Calculated properties

When a defect pair of Al on the Zr site and Si on the Zr site in monoclinic ZrO2 in P2_1/c, No. 14 (charge 0, spin 1/2, about C1 symmetry, nucleus: Zr with 7 O at 2.04 to 2.36 Å, 2.16 Å from the atom with the most spin) is calculated with DD-PBE0 on HSE06 geometries (remark: a lower, rearranged state exists), the quadrupole interaction constant eQV_zz/h for zirconium-91 is 29.9 MHz and the N↑ − N↓ in the atom's Voronoi cell is -0.004 electrons.

We ran PW6B95-D3(BJ)//ωB97X-D3(BJ) on an intermediate of the gas-phase ligand exchange Mo(CH2CHCH2)Cp(CO)2 + Al(CH3)2Cl → MoCpCl(CO)2 + Al(CH2CHCH2)(CH3)2 (on the singlet surface, new bonds made with the old ones still present) (remark: not checked against measurements) and found that its ΔH_298 with respect to the isolated reactants is 8.1 kJ mol⁻¹.

We ran a mean-field microkinetic model on rev-vdW-DF2 (worse than guessing on published processes) on thermal ALD of NiAl on Al-terminated NiAl(100) from Ni(dmap)2, then AlCl3, then H2 (doses: 10 Pa for 2 s then 100 Pa for 10 s then 100 Pa for 10 s, with 5 s purges, dmap: 1-dimethylamino-2-propoxide) (remark: this model missed its lab check; growth from the precursor alone may be false; the precursor already loosens a ligand as it lands; the model has no sink for the precursor's carbon, so any that stays limits growth; saturation is unsure, as dense layers rebuild the surface; by-products leave only because the model's crowding weakens their binding; unlimited, CVD-like growth from an endless supply of gas, off the film's composition, with solid Al2O3 favoured) and found that its net Al GPC at 200 °C is 0.24 atoms/nm² and its net Ni GPC at 200 °C is 2000 atoms/nm².

When Ir24Ta36N40 in amorphous form (structure obtained by quenching the liquid) is calculated with DFT (PBEsol) (remark: its elements have begun to separate, so it may depend on the cell's size; a learned potential made the glass), the minimum Ir–Ir nearest-neighbour separation is 2.49 Å, the d_min(Ir–Ta) is 2.42 Å, the d_min(Ir–N) is 1.94 Å, the minimum Ta–Ta nearest-neighbour separation is 2.80 Å, the d_min(Ta–N) is 1.88 Å and the minimum N–N nearest-neighbour separation is 2.35 Å.

We ran r2SCAN+rVV10//rev-vdW-DF2 on the Al(CH3)2Cl2* + RuCl(CO)3* → Ru(CH3)Cl(CO)3* + Al(CH3)Cl2* step on the (110) surface of RuAl with mixed Al/Ru termination (remark: this method puts whole depositions too far uphill; a bond is so stretched that an adsorbate may be little more than its pieces; the slab's lower magnetic state isn't used) and found that its energy of reaction with all species adsorbed separately is -0.47 eV.

We ran r2SCAN + transition-state theory with a kT/h prefactor on the Si_3≡Si• defect near the interface of SiO2 on Si-strained Si0.75Ge0.25(001) (0.8 Å into the Si0.75Ge0.25 from interface 2, total charge +1, reaction: Si-F → bare Si + F in a nearby bond) (remark: one path at one site in one model; the products have a lower arrangement; not checked against measurements) and found that its log10 k_reverse (s⁻¹) at 125 °C is 5.2 and its log10 k_reverse (s⁻¹) at 400 °C is 8.6.

When anti-site disordering in tetragonal Al3Ti in I4/mmm, No. 139 (D0₂₂ lattice, degree of long-range order 0.89 (1 ordered, 0 fully disordered), ferromagnetically initialized, without thermal displacements, directional average, both spin channels combined in parallel) is calculated with LDA + Kubo-Greenwood on PBEsol geometries (remark: not checked against measurements; spin mixing could raise it; relaxed without spin), the electrical resistivity in the T → 0 limit is 106 μΩ·cm.

We ran DFT (PBEsol) on the band of the W-F stretch of F bonded to W (one mode per cell) at the reacting site after the step O-WF5* + H2O → O-WF4(OH)* + HF (earlier: WF6 binds at O-H and loses F as HF) on amorphous InGaZnO4 surface model (OH coverage = 6.9 nm⁻²) (lateral cell size 1.2 nm²) (remark: not checked against measurements; one small patch, and a learned potential made the glass; the product may have lower forms) and found that its IR intensity per cell with the field normal to the surface is 35 km/mol.

We ran r2SCAN meta-GGA on SiC in F-43m (in shear on (001) along [100], other stresses relaxed) and found that its volume strain ε_V under 1.4% applied shear strain is 0.0 %, its volume strain ε_V under 3.5% applied shear strain is 0.1 %, its volume strain ε_V under 7% applied shear strain is 0.2 %, its volume strain ε_V under 10.5% applied shear strain is 0.5 %, its volume strain ε_V under 14% applied shear strain is 0.9 % and its volume strain ε_V under 17.5% applied shear strain is 1.4 %.

We ran ωB97X-D3(BJ) on the transition state of the gas-phase ligand exchange RuF5 + SiCl4 → RuClF4 + SiCl3F (quartet path) and found that its length of the developing silicon–fluorine bond is 1.81 Å and its Mayer bond order (MBO) of the Si–F bond being formed is 0.63.

We ran ωB97M-V//r2SCAN+rVV10 on the reaction O-H* + InMe3 → O-InMe2* + CH4 (first ligand exchange) on hydroxylated monoclinic HfO2(-111) with 2.3 singly coordinated (terminal) OH, 2.3 bridging OH and 2.3 H2O per nm² (1.31 nm² slab cell) (remark: r2SCAN+rVV10 missed its lab check on barriers) and found that its energy of the transition state above the separated reactants is -0.36 eV and its reverse activation energy from the adsorbed products is 2.09 eV.

We ran transition-state theory on r2SCAN+rVV10 on one He atom in vitreous In2O3 (at one cell's bottleneck, in a ring of 3 In and 3 O atoms, centred 1.82 Å from the nearest atom of the undisturbed glass, closest contact He to O 2.03 Å) (remark: not checked against measurements; a learned potential made the glass; uncertain by an order of magnitude or more; a real film may be far more permeable) and found that its log10(P in mol/m/s/Pa) for the given cell, dilute-gas regime, 25 °C is -44.9, its log10(P in mol/m/s/Pa) for the given cell, dilute-gas regime, 200 °C is -33.3 and its log10(P in mol/m/s/Pa) for the given cell, dilute-gas regime, 400 °C is -27.5.